antiferrodistortive STO, titanium-site tungsten (WTi), charge +1, spin 1/2, about C1 symmetry, nucleus: O with 1 W at 1.94 Å, 1 Ti at 2.03 Å and 2 Sr at 2.73 to 2.77 Å, 1.94 Å from the atom with the most spin by DFT-HSE06 (remark: some of the distortion may be the host's own) => oxygen-17 hyperfine interaction tensor eigenvalue closest to zero 5.75 MHz, oxygen-17 hyperfine interaction tensor eigenvalue with the middle absolute value 6.73 MHz, ¹⁷O HFC principal value Aii (greatest in magnitude) -8.47 MHz, core contribution to the ¹⁷O Fermi contact term 2.62 MHz
argutite (germania), germanium-site molybdenum (MoGe), charge 0, spin 1, about D2h symmetry, nucleus: O with 3 Ge at 1.88 to 1.91 Å, 3.93 Å from the atom with the most spin, mean of 8 alike by DFT-HSE06 => oxygen-17 hyperfine interaction tensor eigenvalue closest to zero -0.66 MHz, oxygen-17 hyperfine interaction tensor eigenvalue with the middle absolute value -0.73 MHz, ¹⁷O HFC principal value Aii (greatest in magnitude) -1.35 MHz, core contribution to the ¹⁷O Fermi contact term 0.06 MHz
α-aluminum oxide [R3̄c], aluminum-site zinc neighboring an interstitial hydrogen atom (Zn_Al–Hᵢ), charge +2, spin 1, about C1 symmetry, nucleus: O with 4 Al at 1.88 to 2.03 Å, 4.46 Å from the atom with the most spin by DFT-HSE06 => oxygen-17 hyperfine interaction tensor eigenvalue closest to zero 1.81 MHz, oxygen-17 hyperfine interaction tensor eigenvalue with the middle absolute value 2.01 MHz, ¹⁷O HFC principal value Aii (greatest in magnitude) -41.4 MHz, core contribution to the ¹⁷O Fermi contact term 12.1 MHz
magnesium oxide, magnesium-site gallium neighboring a magnesium-site vacancy (GaMg–VMg), charge +1, spin 1, about C2v symmetry, nucleus: O with 6 Mg at 2.08 to 2.15 Å, 2.93 Å from the atom with the most spin, mean of 4 alike by DFT-HSE06 => oxygen-17 hyperfine interaction tensor eigenvalue closest to zero 1.49 MHz, oxygen-17 hyperfine interaction tensor eigenvalue with the middle absolute value 1.51 MHz, ¹⁷O HFC principal value Aii (greatest in magnitude) -6.59 MHz, core contribution to the ¹⁷O Fermi contact term 2.16 MHz
monoclinic hafnia, oxygen-site sulfur neighboring hafnium-site titanium (SO–TiHf), charge +1, spin 1/2, on the O site with 3 Hf at a mean 2.08 Å, about C1 symmetry, nucleus: O with 2 Hf at 2.06 to 2.09 Å, 1 Ti at 2.19 Å and 1 S at 2.27 Å, 2.27 Å from the atom with the most spin by DFT-HSE06 (remark: this charge is never the stable one) => oxygen-17 hyperfine interaction tensor eigenvalue closest to zero -10.3 MHz, oxygen-17 hyperfine interaction tensor eigenvalue with the middle absolute value -11.8 MHz, ¹⁷O HFC principal value Aii (greatest in magnitude) -167 MHz, core contribution to the ¹⁷O Fermi contact term 44.9 MHz
hafnium silicate [I4₁/amd], hafnium-site titanium neighboring a silicon-site vacancy (TiHf–VSi), charge -3, spin 1/2, about Cs symmetry, nucleus: O with 2 Hf at 1.92 to 1.97 Å, 2.6 Å from the atom with the most spin by DFT-HSE06 => oxygen-17 hyperfine interaction tensor eigenvalue closest to zero -4.76 MHz, oxygen-17 hyperfine interaction tensor eigenvalue with the middle absolute value -5.10 MHz, ¹⁷O HFC principal value Aii (greatest in magnitude) -14.9 MHz, core contribution to the ¹⁷O Fermi contact term 2.33 MHz
monoclinic zirconium dioxide, zirconium-site aluminum neighboring oxygen-site carbon (AlZr–CO), charge 0, spin 1/2, on the O site with 3 Zr at a mean 2.09 Å, about C1 symmetry, nucleus: O with 3 Zr at 2.03 to 2.17 Å, 2.98 Å from the atom with the most spin by DFT-HSE06 (remark: this charge is never the stable one) => oxygen-17 hyperfine interaction tensor eigenvalue closest to zero -4.58 MHz, oxygen-17 hyperfine interaction tensor eigenvalue with the middle absolute value -4.80 MHz, ¹⁷O HFC principal value Aii (greatest in magnitude) -12.2 MHz, core contribution to the ¹⁷O Fermi contact term 1.88 MHz
cubic yttria [Ia3̄], interstitial oxygen neighboring interstitial oxygen (Oᵢ–Oᵢ), charge +1, spin 1/2, about C1 symmetry, nucleus: O with 1 O at 1.32 Å and 2 Y at 2.30 to 2.32 Å, part of the defect and with the most spin by DFT-HSE06 => oxygen-17 hyperfine interaction tensor eigenvalue closest to zero 47.6 MHz, oxygen-17 hyperfine interaction tensor eigenvalue with the middle absolute value 49.8 MHz, ¹⁷O HFC principal value Aii (greatest in magnitude) -241 MHz, core contribution to the ¹⁷O Fermi contact term 80.2 MHz